harmonic transition-state theory on RPBE//rev-vdW-DF2 gives the reaction SiH3Cl* → SiH3* + Cl* on Si-terminated tetragonal MoSi2(112) precovered with 3.6 (Cp) per nm² (1.65 nm² cell) (remark: the layer rearranges into a higher form than its reference, and a lower one may exist; the barrier may be too high, as the path starts above the reactants' lowest state; the search may have missed a lower arrangement of the layer) a log10 of the reverse rate constant in s⁻¹ at 300 °C, per site at unit coverages of -0.2.
harmonic transition-state theory on RPBE//rev-vdW-DF2 gives the ALD surface step N2H4* + F* → NH2NH* + HF* on Rh(111) with 9.9 nm⁻² of preadsorbed F (surface cell area 1.01 nm²) (remark: an adsorbed state may be short-lived) a log10 of the reverse rate constant in s⁻¹ at 300 °C, per site at unit coverages of 7.5.
harmonic transition-state theory on optB88-vdW//rev-vdW-DF2 predicts that MoN(PF3)_ads → MoN_ads + PF3_ads on Mo2N(001) (β phase, Mo/N surface termination) (remark: the same calculation in rev-vdW-DF2 missed its lab check on barriers; no saddle was found on the path) has a log10 of the reverse rate constant in s⁻¹ at 300 °C, per site at unit coverages of 11.2.
harmonic transition-state theory on r2SCAN+rVV10//rev-vdW-DF2 predicts that the elementary step Si2H6* → SiH3SiH2* + H* on NbSi2(10-12) (Si termination) with N(CH3)2 pre-adsorbed at 3.9 per nm² (surface cell area 1.53 nm²) (remark: the same calculation in rev-vdW-DF2 missed its lab check on clean surfaces' barriers; the surface itself rearranges; the layer rearranges into a higher form than its reference, and a lower one may exist; an adsorbed state may be short-lived) has a log10 of the reverse rate constant in s⁻¹ at 300 °C, per site at unit coverages of 3.0.
harmonic transition-state theory on r2SCAN+rVV10//rev-vdW-DF2 gives metal–ligand bond scission on Ir(100) (Ir(cyclo[CCHCHCHCH])(cod)* → Ir(cod)* + cyclo[CCHCHCHCH]*) (cod: 1,5-cyclooctadiene) (remark: the same calculation in rev-vdW-DF2 missed its lab check on barriers; only an estimate, as no saddle converged) a log10 of the reverse rate constant in s⁻¹ at 300 °C, per site at unit coverages of 11.6.
harmonic transition-state theory on RPBE//rev-vdW-DF2 predicts that the reaction HCOOH* → HCOO* + H* on Ru(10-15) precovered with 1.8 (EtCp) per nm² (1.69 nm² cell) has a log10 of the reverse rate constant in s⁻¹ at 300 °C, per site at unit coverages of 0.7.
harmonic transition-state theory on RPBE//rev-vdW-DF2 predicts that Al(CH3)2ClF* → Al(CH3)2Cl* + F* on Al/Ru-terminated RuAl(110) (remark: only an estimate, as no saddle converged) has a log10 of the reverse rate constant in s⁻¹ at 300 °C, per site at unit coverages of 8.0.